Calculated properties

Fe1 Si1 Sn1 (I4/mmm); PET-OMat-S (machine-learned potential); isotropic shear modulus μ (Hill approximation) 63.44 GPa; Young's modulus (Voigt–Reuss–Hill average) 158.2 GPa; highest phonon frequency at q = 0 for the cell used in the calculation 395.7 cm-1; mixing energy relative to FeSi2 and FeSn2 in the P4/mmm structure 65.67 meV/atom; Hill-averaged Poisson ratio 0.247; polycrystalline longitudinal sound velocity 5.159 km/s
N4 Ta1 Ti1 Zr2 (Cmmm); MACE-MPA-0 (machine-learned potential); isotropic shear modulus μ (Hill approximation) 106.5 GPa; Young's modulus (Voigt–Reuss–Hill average) 282.8 GPa; Hill-averaged Poisson ratio 0.328; polycrystalline longitudinal sound velocity 6.970 km/s; transverse wave speed c_T in a polycrystalline solid 3.524 km/s; Θ_D (elastic) 523.9 K
Au1 In1 Li1 Y1 (F-43m); MACE-MPA-0 (machine-learned potential); isotropic shear modulus μ (Hill approximation) 40.30 GPa; Young's modulus (Voigt–Reuss–Hill average) 103.7 GPa; C11 116.7 GPa; C12 63.51 GPa; C44 53.27 GPa; Hill-averaged Poisson ratio 0.287
Cu1 Mg2 Sc1 (I4/mmm); PET-OMat-S (machine-learned potential); isotropic shear modulus μ (Hill approximation) 26.48 GPa; Young's modulus (Voigt–Reuss–Hill average) 68.19 GPa; C11 84.85 GPa; C12 36.90 GPa; C13 43.69 GPa; C33 65.10 GPa